compound	symmetry	system	functional	result
Ag	Fm-3m	-1.5% biaxial strain in the (110) plane	SCC-DFTB (tight binding)	density of states N(E) averaged over approximately EF ± 0.2 eV 0.333 states/eV per atom; average Fermi velocity 11.76 10⁵ m/s; E_strain 3.104 meV/atom; mean in-plane stress σ∥ (positive = tensile) -1.771 GPa
TaRhCoPt	Pmmm	+1% uniaxial strain along [001], other dimensions held	PBEsol+SOC	density of states N(E) averaged over approximately EF ± 0.2 eV 0.533 states/eV per atom; maximum atom-resolved spin moment 0.699 μ_B; largest single-atom μ_orb (magnitude) 0.019 μ_B
Ni7Ir	P4/mmm	-	r2SCAN	density of states N(E) averaged over approximately EF ± 0.2 eV 1.199 states/eV per atom; spin polarisation in the vicinity of the Fermi level -65.19 %; maximum atom-resolved spin moment 0.810 μ_B
In₂CoNiSn₂	R3m	+1.6% biaxial strain in the (11-20) plane, other dimensions held	r²SCAN-L	density of states N(E) averaged over approximately EF ± 0.2 eV 0.605 states/eV per atom
La₂Cu₆In	P3̄m1	on the lattice of La2Cu6Al	r2SCAN	density of states N(E) averaged over approximately EF ± 0.2 eV 0.498 states/eV per atom
CoCu₃Al₆	P3m1	-1.5% uniaxial strain along [1-100]	SG4	density of states N(E) averaged over approximately EF ± 0.2 eV 0.195 states/eV per atom
WRu₃NiSi₅	P4mm	-	PBEsol	density of states N(E) averaged over approximately EF ± 0.2 eV 0.453 states/eV per atom
FeRu₂Ga	Fm3̄m	at 6 GPa	optB86b-vdW+SOC	density of states N(E) averaged over approximately EF ± 0.2 eV 0.817 states/eV per atom; maximum atom-resolved spin moment 2.597 μ_B; largest single-atom μ_orb (magnitude) 0.079 μ_B